{"compound": "K3Ac2BiO6", "space_group": "C2/m", "method": "HSE", "computed VBM–CBM gap [eV]": 4.6}
{"compound": "Ir1 Sr3 Zn1", "space_group": "Pmmn, orthorhombic", "method": "r²SCAN", "optical dielectric constant (real part, 633 nm)": 0.02, "imaginary dielectric function ε2(633 nm)": 11}